Simulation summary

We ran B3LYP-D4/C-PCM on the first transition state in the aqueous cleavage of the Si-H bond of SiH2(NH2)-H (a cluster model of hydrogen-rich nitride or polysilazane) by HF (3 further explicit waters, etchant at 1 mol/L, associative path; at this point: Si-F forms) and found that its Si–H distance to the leaving group is 1.469 Å, its imaginary frequency magnitude is 86 1/cm, its r(Si–F, forming) is 2.499 Å and its entering group–reaction centre–leaving group angle is 77 degrees.